Simulation summary

1. FrAuNpTe3 (space group Cmcm): r2SCAN+rVV10 electron density-of-states effective mass 7.6 m_e, effective density of states in the conduction band at 300 K 5.2e+20 cm^-3, E(next same-spin CB) − E(lowest CB) 0.00 eV, effective mass of a hole (m*h) 1.2 m_e, m*_DOS,h 3.1 m_e, NV (300 K) 1.4e+20 cm^-3
2. ZnIBr (space group #46): r2SCAN+rVV10 electron density-of-states effective mass 0.60 m_e, effective density of states in the conduction band at 300 K 1.2e+19 cm^-3, energy of the next conduction band above the lowest one 0.97 eV, effective mass of a hole (m*h) 1.4 m_e, m*_DOS,h 1.9 m_e, NV (300 K) 6.5e+19 cm^-3
3. K2NaCo2F7 (space group C2): r2SCAN+U electron density-of-states effective mass 43 m_e, effective density of states in the conduction band at 300 K 7e+21 cm^-3, E(next same-spin CB) − E(lowest CB) 0.00 eV, effective mass of a hole (m*h) 29 m_e, m*_DOS,h 23 m_e, NV (300 K) 2.7e+21 cm^-3
4. Rb₃Nd₂SmO₆ (space group #12): r2SCAN electron density-of-states effective mass 1.3 m_e, effective density of states in the conduction band at 300 K 3.9e+19 cm^-3, energy of the next conduction band above the lowest one 0.74 eV, effective mass of a hole (m*h) 3.0 m_e, m*_DOS,h 9.2 m_e, NV (300 K) 7e+20 cm^-3
5. NaCo₂InF₈ (space group #65): r2SCAN+U electron density-of-states effective mass 0.59 m_e, effective density of states in the conduction band at 300 K 1.1e+19 cm^-3, E(next same-spin CB) − E(lowest CB) 0.68 eV, effective mass of a hole (m*h) 37 m_e, m*_DOS,h 19 m_e, NV (300 K) 2.1e+21 cm^-3
6. ordered Na₀.₅Li₀.₅LaTi₂O₆ (space group #1): r2SCAN electron density-of-states effective mass 2.2 m_e, effective density of states in the conduction band at 300 K 8.5e+19 cm^-3, energy of the next conduction band above the lowest one 0.09 eV, effective mass of a hole (m*h) 2.8 m_e, m*_DOS,h 3.9 m_e, NV (300 K) 1.9e+20 cm^-3
7. C₂H₆O₆Sr (space group #19): r2SCAN+rVV10 electron density-of-states effective mass 7.4 m_e, effective density of states in the conduction band at 300 K 5e+20 cm^-3, energy of the next conduction band above the lowest one 0.00 eV, effective mass of a hole (m*h) 22 m_e, m*_DOS,h 16 m_e, NV (300 K) 1.5e+21 cm^-3
8. Sr₂PdTiO₆ (space group #225): r2SCAN electron density-of-states effective mass 3.6 m_e, effective density of states in the conduction band at 300 K 1.7e+20 cm^-3, energy of the next conduction band above the lowest one 0.00 eV, effective mass of a hole (m*h) 2.6 m_e, m*_DOS,h 12 m_e, NV (300 K) 1.1e+21 cm^-3
9. ZnBeSe₂ (space group #31): r2SCAN electron density-of-states effective mass 0.46 m_e, effective density of states in the conduction band at 300 K 7.8e+18 cm^-3, energy of the next conduction band above the lowest one 0.05 eV, effective mass of a hole (m*h) 0.57 m_e, m*_DOS,h 1.6 m_e, NV (300 K) 5e+19 cm^-3
10. Tl₂CS₃ (space group #15): r2SCAN+rVV10 electron density-of-states effective mass 1.9 m_e, effective density of states in the conduction band at 300 K 6.8e+19 cm^-3, energy of the next conduction band above the lowest one 0.34 eV, effective mass of a hole (m*h) 1.4 m_e, m*_DOS,h 4.0 m_e, NV (300 K) 2e+20 cm^-3
11. ordered FeSe₀.₅S₀.₅ (space group #99): r2SCAN+rVV10 electron density-of-states effective mass 3.4 m_e, effective density of states in the conduction band at 300 K 1.6e+20 cm^-3, E(next same-spin CB) − E(lowest CB) 0.16 eV, effective mass of a hole (m*h) 2.1 m_e, m*_DOS,h 4.6 m_e, NV (300 K) 2.5e+20 cm^-3
12. FrGdS₂ (space group #166): r2SCAN+rVV10 electron density-of-states effective mass 0.99 m_e, effective density of states in the conduction band at 300 K 2.5e+19 cm^-3, E(next same-spin CB) − E(lowest CB) 0.32 eV, effective mass of a hole (m*h) 1.4 m_e, m*_DOS,h 2.9 m_e, NV (300 K) 1.3e+20 cm^-3